DFT results

With r2SCAN+U, we obtain for orthorhombic MoIn2SbO8 (space group Cmmm) a c-axis hole mass mh,c of 1.1 mₑ, a mh* (∥ a) of 1.6 mₑ and a mh* along b of 4.7 mₑ.
Calculations on Ag15In4Ga (space group P4/mmm) with r2SCAN yield a CIELAB lightness L* of 94, a CIELAB red-green coordinate a* of -4, a b* coordinate in CIELAB colour space of 12 and a colour coordinate C* (CIELAB) of 13.
With HSE06, we obtain for K2CeCdO4 (space group P2/m) a calculated lowest direct bandgap of 3.87 eV and a calculated band gap with SOC of 3.75 eV.
Calculations on monoclinic InScF4 (space group C2/c) with r2SCAN yield an elastic stiffness constant C44 of 43.4 GPa, an elastic stiffness constant C55 of 19.7 GPa, an elastic stiffness constant C66 of 21.2 GPa, an elastic stiffness constant C15 of 1.1 GPa, an elastic stiffness constant C25 of -1.7 GPa and an elastic stiffness constant C35 of -11.4 GPa.
Calculations on cubic IrRh6Sc (space group Fm-3m) with r2SCAN yield a Drude plasma frequency of 7.07 eV, a √⟨v_F²⟩ of 5.78 ×10⁵ m/s and a ρλ of 6.08 ×10⁻¹⁶ Ω m².
With r2SCAN, we obtain for trigonal CdMgEuAs2 (space group P3m1) an electric field gradient (EFG) Vzz at europium nuclei of 0.22 ×10²¹ V/m², a ηQ(Eu) of 0.00, a magnitude of CQ(Eu) of 4.71 MHz, a highest-frequency Eu NQR line of 1.41 MHz, an electric field gradient (EFG) Vzz at magnesium nuclei of 0.16 ×10²¹ V/m² and a ηQ(Mg) of 0.00.
Calculations on Sr2LaSbO6 (space group R-3) with r2SCAN yield an elastic stiffness constant C15 of -5.0 GPa.
Calculations on hexagonal Rh6ScSi4 (space group P-6m2) with r2SCAN yield an imaginary part of the interband dielectric function at 0.5 eV of 38, an imaginary part of the interband dielectric function at 0.75 eV of 38, an imaginary part of the interband dielectric function at 1 eV of 32, an imaginary part of the interband dielectric function at 1.25 eV of 30, an imaginary part of the interband dielectric function at 1.5 eV of 29 and an imaginary part of the interband dielectric function at 2 eV of 20.
Calculations on orthorhombic Zn4YSi2 (space group Cmmm) with r2SCAN yield a ρλ along the worst axis of 22.6 ×10⁻¹⁶ Ω m².
With r2SCAN, we obtain for Sr2NpVO6 (space group P21/c) a bulk elastic modulus of 151 GPa.
With r2SCAN+U, we obtain for LiInVCl6 (space group P-31c) an energy above hull (E_hull) of 12 meV atom⁻¹ and a volumetric mass density of 3.13 g/cm³.
Calculations on trigonal CdYNaF6 (space group P3) with r2SCAN yield an electric field gradient (EFG) Vzz at cadmium nuclei of -0.45 ×10²¹ V/m² and a ηQ(Cd) of 0.00.